Calculated properties

Compound; Case; Functional; Remark; Result
SiO2(101) (α-cristobalite, 4.9 single silanols/nm²); "reaction Sn-O-H* + TiCl4 → Sn-O-TiCl3* + HCl (next cycle's ligand exchange; following O-H* + SnCl4 → O-SnCl3* + HCl and then O-SnCl3* + H2O → O-SnCl2(OH)* + HCl and then O-SnCl2(OH)* + H2O → O-SnCl(OH)2* + HCl and then O-SnCl(OH)2* + H2O → O-Sn(OH)3* + HCl; the grafted Sn is bonded to one O and one OH of the surface), periodic cell with a 1.63 nm² cross section"; RPBE//r²SCAN+rVV10; "r2SCAN+rVV10 missed its lab check on barriers; a lower path may exist; the starting surface has a lower form"; "activation energy Ea measured from the adsorbed state 0.70 eV; saddle-point energy relative to the reactant asymptote 0.47 eV; transition-state energy relative to the adsorbed products 0.28 eV; overall energy barrier including desorption (largest rise from any state to a subsequent one) 0.70 eV"
Si(111), with one OH on each top Si atom; etch step (*Si)3Si(OH) + HF(g) + H2O(g) → (*Si)2SiF(OH) + *SiH + H2O(g) (HF breaking the Si-Si back bond, with H2O as the proton's relay), 1.15 nm² cell; HSE06-D3(BJ)//r²SCAN+rVV10 with a ωB97M-V cluster correction; "r2SCAN+rVV10 missed its lab check on barriers; a higher saddle may lie on the way"; "Ea (from the adsorbed state) 2.08 eV; saddle-point energy relative to the separated-reactant asymptote 0.57 eV; transition-state energy relative to the adsorbed products 1.92 eV"
Ge(100)-(2×1):H with one H per dimer atom; "etch step (*Ge)GeH3 + *Ge-H → *Ge + *Ge + GeH4(g) (GeH4 leaving, with a neighbour's H; once the site has reacted with 2 H2), periodic slab with a lateral area of 1.28 nm²"; r²SCAN+rVV10; this method missed its lab check on barriers; "reaction barrier 1.51 eV; overall energy barrier (largest increase from any state to a subsequent one, including desorption) 1.51 eV"
β-Si3N4(0001) with 6.0 Si-H and 6.0 NH per nm²; etch step (*N)2(*NH)SiH + HF(g) → (*N)(*NH)SiHF + *NH (HF breaking the Si-N back bond (to *N)), 1.50 nm² cell; HSE06-D3(BJ)//r²SCAN+rVV10 with a CCSD(T) cluster correction; r2SCAN+rVV10 missed its lab check on barriers; "Ea (from the adsorbed state) 1.03 eV; saddle-point energy relative to the separated-reactant asymptote 0.61 eV; Ea (reverse) 0.55 eV"